Simulation summary

beta-Si₃N₄ (space group P6₃/m), P incorporated on the N sublattice (PN), N site surrounded by 3 Si atoms averaging 1.73 Å away, m_tot(q = +1) = 1 μB, m_tot(q = 0) = 0 μB, q = 0 not in its ground-state configuration | DD-r²SCAN (remark: one charge is never the lowest (negative U); such barriers missed their lab check, and real ones can be far lower) | classical barrier for hole capture at charge state 0 (configuration-coordinate diagram) 1.30 eV | Marcus-theory energy barrier to hole capture, initial charge 0 0.99 eV
wurtzite GaN (space group P63mc), Sb on Ga's site, net spin 1 μB at charge +1 and 0 μB at charge 0 | HSE06 (remark: one vibration describes it poorly; from an extrapolated curve; such barriers missed their lab check, and real ones can be far lower) | classical barrier for hole capture at charge state 0 (configuration-coordinate diagram) 0.72 eV